Computed values

a (001) superlattice of rock-salt SrO and BaO (1 and 1 cation planes in turn, stress-free, space group P4mm, pseudocubic axes a ≤ b) was studied in LDA (remark: not checked against measurements; functionals disagree on whether it's polar), where its avg. Sr polar shift ∥ a equals 0.000 angstrom, its average polar shift of Sr in the b direction equals 0.000 angstrom and its avg. Sr polar shift ∥ c equals 0.158 angstrom.